{"compound": "PbCdSSe", "space_group": "R3m", "system": "neutral Pb vacancy, 28-atom cell", "method": "rVV10", "remark": "doubtful", "net spin moment of the cell [μB]": 0.162, "largest spin moment on one atom [μB]": 0.017}
{"compound": "trigonal Cd4Hg2SSe5", "space_group": "P3m1", "system": "v_Cd^{0} (site 4 of 4), 36-atom cell", "method": "DFT-LDA", "remark": "doubtful", "net spin moment of the cell [μB]": 0.203, "largest spin moment on one atom [μB]": 0.028}
{"compound": "high-pressure rhombohedral KO3Cl", "system": "Sr_K, 1 in 7", "method": "GGA-PBEsol", "remark": "doubtful", "net spin moment of the cell [μB]": 0.998}
{"compound": "NiAs-type MnSe", "system": "Au_Mn, 1 in 18", "method": "DFT-LDA", "remark": "doubtful: the moment doesn't fit the electron count, so bands are partly filled on this k-mesh", "net spin moment of the cell [μB]": 4.113, "largest spin moment on one atom [μB]": 4.200}
{"compound": "tetragonal ordered NaMnAs0.5Sb0.5", "space_group": "P4mm", "system": "Pb_As, 1 in 4", "method": "GGA-PBEsol", "remark": "doubtful", "net spin moment of the cell [μB]": 0.187, "largest spin moment on one atom [μB]": 3.447}
{"compound": "Hf2Sn6PS15", "space_group": "C2/m", "system": "middle pair", "method": "AM05", "net spin moment of the cell [μB]": 2, "largest spin moment on one atom [μB]": 0.245}
{"compound": "orthorhombic ordered Zr1.5Hf1.5N4", "space_group": "Imm2", "system": "v_Zr^{0} (6-fold site), 28-atom cell", "method": "BLYP", "remark": "doubtful", "net spin moment of the cell [μB]": 1.988}
{"compound": "tetragonal HfGeO4", "space_group": "I41/a", "system": "vanadium replacing hafnium, 1 in 4", "method": "GGA-PBEsol", "net spin moment of the cell [μB]": 1, "largest spin moment on one atom [μB]": 0.996}
{"compound": "zinc-blende Si0.5Ge0.5", "space_group": "F-43m", "system": "v_Si^{0}, 54-atom cell", "method": "AM05", "remark": "doubtful", "net spin moment of the cell [μB]": 0.028}
{"compound": "rhombohedral ordered In0.75Ga0.25Se0.5S0.5", "space_group": "R3m", "system": "v_In^{0} (next to 1 Ga and 3 S), 32-atom cell", "method": "DFT-LDA", "remark": "doubtful", "net spin moment of the cell [μB]": 0.300, "largest spin moment on one atom [μB]": 0.045}
{"compound": "tetragonal ordered Hf0.5Zr0.5O2", "space_group": "P-4m2", "system": "La_Hf, 1 in 4", "method": "RPBE", "remark": "doubtful: the run may have ended in a false, metastable or unconverged electronic or spin state", "net spin moment of the cell [μB]": 0.000, "largest spin moment on one atom [μB]": 0.000}
{"compound": "orthorhombic Na4Li2MnBrCl7", "space_group": "Pmm2", "system": "far pair", "method": "r2SCAN meta-GGA", "net spin moment of the cell [μB]": 10, "largest spin moment on one atom [μB]": 4.459}
{"compound": "orthorhombic Cd2SnO4", "space_group": "Pbam", "system": "v_Cd^{0}, 28-atom cell", "method": "vdW-DF-cx", "net spin moment of the cell [μB]": 1.995, "largest spin moment on one atom [μB]": 0.286}
{"compound": "orthorhombic ordered Hf0.25Zr0.75O2", "space_group": "Pmm2", "system": "vanadium replacing zirconium (site 2 of 2), 1 in 12", "method": "GGA-PBE", "net spin moment of the cell [μB]": 1}
{"compound": "B20 CoSi", "system": "Al_Si, 12.5% Al", "method": "GGA-PBEsol", "remark": "doubtful: the moment doesn't fit the electron count, so bands are partly filled on this k-mesh", "net spin moment of the cell [μB]": 0.598, "largest spin moment on one atom [μB]": 0.112}
{"compound": "SnSSe", "space_group": "P3m1", "system": "P substituting for Se (site 2 of 3), 1 in 12", "method": "LAK", "remark": "doubtful: the moment doesn't fit the electron count, so bands are partly filled on this k-mesh", "net spin moment of the cell [μB]": 0.778, "largest spin moment on one atom [μB]": 0.147}
{"compound": "cotunnite-type SnCl2", "space_group": "Pnma", "system": "Ga substituting for Sn, 1 in 8", "method": "r²SCAN+rVV10", "net spin moment of the cell [μB]": 1, "largest spin moment on one atom [μB]": 0.414}
{"compound": "GaIn3N4", "space_group": "P-43m", "system": "neutral In vacancy, 32-atom cell", "method": "GGA-PBEsol", "net spin moment of the cell [μB]": 3.072, "largest spin moment on one atom [μB]": 0.700}
{"compound": "4H-ZnS", "space_group": "P63mc", "system": "In_Zn (site 2 of 2), 6.25% In", "method": "r2SCAN meta-GGA", "remark": "doubtful: the moment doesn't fit the electron count, so bands are partly filled on this k-mesh", "net spin moment of the cell [μB]": 0.667, "largest spin moment on one atom [μB]": 0.127}
{"compound": "Sb2S3", "system": "Sn_Sb (3-fold site) in a sheet, 1 in 12", "method": "HSE06 hybrid DFT", "remark": "doubtful", "net spin moment of the cell [μB]": 1}
{"compound": "tetragonal SrCrO2", "space_group": "P4/mmm", "system": "Au_Cr, 1 in 8", "method": "GGA-PBE", "remark": "doubtful: the moment doesn't fit the electron count, so bands are partly filled on this k-mesh", "net spin moment of the cell [μB]": 3.742, "largest spin moment on one atom [μB]": 3.006}
{"compound": "cubic C", "space_group": "Fd-3m", "system": "B_C, 1 in 32", "method": "r2SCAN meta-GGA", "remark": "doubtful", "net spin moment of the cell [μB]": 0.338, "largest spin moment on one atom [μB]": 0.027}
{"compound": "monoclinic ordered Ge0.5Si0.5O2", "space_group": "P21", "system": "v_Si^{0}, 24-atom cell", "method": "GGA-PBE", "net spin moment of the cell [μB]": 4, "largest spin moment on one atom [μB]": 0.799}
{"compound": "orthorhombic LiP5", "space_group": "Pna21", "system": "Ge_P (site 5 of 5), 1 in 20", "method": "mBJ", "net spin moment of the cell [μB]": 1, "largest spin moment on one atom [μB]": 0.309}
{"compound": "Sr2GaVO6", "space_group": "Fm-3m", "system": "F substituting for O, 1 in 24", "method": "GGA-PBE", "net spin moment of the cell [μB]": 1, "largest spin moment on one atom [μB]": 0.241}
{"compound": "Ge3Si3N8", "space_group": "P-6", "system": "neutral N-on-Si antisite, 28-atom cell", "method": "GGA-PBE", "remark": "doubtful", "net spin moment of the cell [μB]": 0.499, "largest spin moment on one atom [μB]": 0.141}
{"compound": "BN", "space_group": "Fmm2", "system": "neutral N vacancy, 24-atom cell", "method": "TASK", "net spin moment of the cell [μB]": 1, "largest spin moment on one atom [μB]": 0.049}
{"compound": "tetragonal ordered Hf0.75Zr0.25O2", "space_group": "I-42m", "system": "v_Hf^{0} (site 2 of 2), 24-atom cell", "method": "vdW-DF-cx", "net spin moment of the cell [μB]": 4, "largest spin moment on one atom [μB]": 0.612}
{"compound": "trigonal Sc2InN3", "space_group": "P-3m1", "system": "Ge_In, under +3% of biaxial strain in the (0001) plane ({111} on the underlying cubic axes), 1 in 4", "method": "DFT-LDA", "remark": "doubtful", "net spin moment of the cell [μB]": 0.328, "largest spin moment on one atom [μB]": 0.052}
{"compound": "rhombohedral ordered Mg0.5Cd0.5SnO3", "space_group": "R3", "system": "Al_Sn (site 1 of 2), 1 in 8", "method": "vdW-DF2", "net spin moment of the cell [μB]": 1, "largest spin moment on one atom [μB]": 0.108}
{"compound": "K2Sb2Al2O7", "space_group": "P-3m1", "system": "Si substituting for Sb, 1 in 4", "method": "GGA-PBE", "net spin moment of the cell [μB]": 1, "largest spin moment on one atom [μB]": 0.087}
{"compound": "ordered SbSBr0.5I0.5", "system": "Se_I in a sheet, 16.7% Se", "method": "GGA-PBEsol", "net spin moment of the cell [μB]": 1, "largest spin moment on one atom [μB]": 0.215}